Calculated properties

When Sb substituting for Se (site 2 of 5) in Nb2Mo2S3Se5 in P3m1 (1 in 15) is calculated with r²SCAN+rVV10, the substitutional energy is 1.98 eV.

We ran GGA-PBEsol on Ta4CN in C2/m, #12 (remark: without LO-TO splitting) and found that its highest phonon wavenumber at q = 0 (without LO–TO splitting) is 681 cm^-1.

When an O_i^{0} center in caesium auride oxide in P63/mmc, #194 (30-site supercell) is calculated with HSE, the calculated largest E_g near the Fermi energy is 2.376 eV and the calculated HOMO-LUMO gap is 2.376 eV.

We ran GGA-PBEsol on a (11-20) slab of beta-strontium carbodiimide (film thickness 7.9 Å) and found that its surface energy is 0.59 J/m².

We ran HSE on a (0001) slab of Sc2Ni6Si in P-3m1, #164 (film thickness 21.2 Å) and found that its WF is 4.41 eV.

When CSi7 in C2/m, #12 is calculated with r²SCAN, the atomic volume is 18.6 A^3/atom.

When a Sb_Ge center in Li2SnGeS4 in Cm, #8 (1-in-4 replacement) is calculated with GGA-PBEsol, the M_tot per cell is 1 Bohr magnetons and the highest spin moment of any atom is 0.159 Bohr magnetons.

We ran r²SCAN on In2SbAsS6Se2 in P1, #1 and found that its hole eff. mass (directional harmonic avg.) is 0.998 mₑ and its enthalpy of mixing ΔH_mix from the P1 end members InAsS3Se and InSbS3Se is 1.931 meV atom⁻¹.

We ran PET-OMat-S (machine-learned potential) on Na7PbLi8S8 in Cm (far pair) and found that its pair interaction energy (negative = attractive) is 0.706 eV.

When a (001) slab of RuCoSi2 in P21, #4 (film thickness 9.2 Å) is calculated with GGA-PBEsol, the electronic density of states near the Fermi level (within about 0.2 eV) is 0.475 states/eV per atom and the highest spin moment of any atom is 0.000 Bohr magnetons.

When a Zn_In center in InGa7Se6S2 in P3m1, #156 (1-in-4 replacement) is calculated with r²SCAN+D3(BJ) (remark: doubtful: the moment doesn't fit the electron count, so bands are partly filled on this k-mesh), the M_tot per cell is 0.776 Bohr magnetons and the highest spin moment of any atom is 0.076 Bohr magnetons.

We ran r²SCAN on a v_Ag^{0} center in MgPtPdAg in Pmmm, #47 (32-site supercell) and found that its mean outward relaxation of the nearest neighbours around the defect is -0.056 Å and its largest displacement of a host atom is 0.099 Å.

We ran WC on a (010) slab of GaAlS2Se in Cm, #8 (film thickness 5.6 Å) (remark: doubtful: the cells may differ in a second way, such as a distortion that only some of them made, so their differences needn't come from the stated change) and found that its E_vac − E_CBM is 3.81 eV.

We ran optPBE-vdW on YRhPtSi2 in I-4m2, #119 and found that its electronic density of states near the Fermi level (within about 0.4 eV) is 0.530 states/eV per atom.

We ran HSE on a Ga_Zn^{0} center (8-fold site) in Ca2Zn3InGa4 in P-4m2, #115 (relative to the pure elements, supercell of 30 atoms) (remark: doubtful: it includes the strain energy of another functional's geometry) and found that its energy of formation is -0.07 eV.

We ran GGA-PBEsol on the (001) surface of Zr3NbN3 in Cmcm (11.5 Å film) and found that its surface energy is 1.76 J/m².

We ran r²SCAN+SOC on Sb substituting for Sn (10-fold site) in In3Au3PdSn2 in P3m1 (1 in 8) (remark: doubtful: it includes the strain energy of another functional's geometry) and found that its substitutional energy is 0.31 eV.

When an Al_Ge center (site 2 of 3) in Ge3Sb2SeTe5 in P1, #1 (1-in-9 replacement) is calculated with LDA (remark: doubtful: it includes the strain energy of another functional's geometry), the substitutional energy is -0.47 eV.

When a (110) slab of HfZr4Zn in P4/mmm, #123 (film thickness 8.9 Å) is calculated with SOGGA, the WF is 3.96 eV.

When a (100) slab of Y2CuSe in Cmcm, #63 (film thickness 15.4 Å) is calculated with r²SCAN+D3(BJ), the surface energy is 1.47 J/m².

Experimentally, undoped ZnMoO4 (wolframite, P2/c) has a band gap of 3.22 eV. We ran HSE on a Ga_Zn center in zinc molybdenum oxide in P2/c, #13 (1-in-4 replacement) and found that its calculated largest E_g near the Fermi energy is 3.273 eV and its calculated HOMO-LUMO gap is 0.000 eV.

When an O_Cl center (site 1 of 3) in CsCaMnCl6 in C2, #5 (1-in-18 replacement) is calculated with LDA+U, the M_tot per cell is 11 Bohr magnetons and the highest spin moment of any atom is 3.943 Bohr magnetons.

When a Hf_Ta center (next to 7 Al, 5 Cu, 1 Ta and 3 W) in Ta3WCu4Al4 in Cm, #8 (1-in-9 replacement) is calculated with r²SCAN+SOC, the electronic density of states near the Fermi level (within about 0.4 eV) is 0.429 states/eV per atom.

We ran vdW-DF-cx on a (10-10) slab of MgCd3Zn2S6 in P31m, #157 (film thickness 17.9 Å) (remark: doubtful: it includes the strain energy of another functional's geometry) and found that its surface energy is 0.53 J/m².

We ran LDA+U on a N_O center (next to 1 V) in TaV3O10 in P-4m2, #115 (x_N = 10%) and found that its M_tot per cell is 0.978 Bohr magnetons and its highest spin moment of any atom is 0.268 Bohr magnetons.

When Pd2AuAgSn4 in P2/m, #10 is calculated with GAM, the electronic density of states near the Fermi level (within about 0.4 eV) is 0.368 states/eV per atom.

We ran r²SCAN on Cd8SeSTe6 in Pm and found that its electron effective mass is 0.10 mₑ.

We ran HSE on the (010) surface of Hf3Rh2PdGaAl2 in Amm2 (18.6 Å film) and found that its WF is 4.20 eV.

We ran EV93 on a (010) slab of MgSbSe2I in C2/m, #12 (film thickness 6.1 Å) and found that its calculated E_g (direct) is 0.687 eV.

When a (110) slab of CrMnIrSi in F-43m, #216 (film thickness 4.1 Å) is calculated with r²SCAN, the net magnetization is 2.10 μB per atom.

We ran PET-OMAD-S (machine-learned potential) on an Au_Pd center in La4PdZn in P4/mcc, #124 (1-in-4 replacement) (remark: doubtful: it relaxed to a cell whose proportions differ from the given one's by over 8%) and found that its substitutional energy is 0.03 eV.

We ran GGA-PBEsol on a (11-20) slab of In4P3As in R3m, #160 (film thickness 10.5 Å) and found that its calculated E_g (direct) is 0.981 eV.